Computed values

Task: estimate the r2SCAN meta-GGA result for InTaO₄ in No. 65 (+1.5% biaxial strain in the (001) plane).
Answer: energy relative to the unstrained cell 5.353 meV/atom and mean in-plane stress, positive in tension 4.887 GPa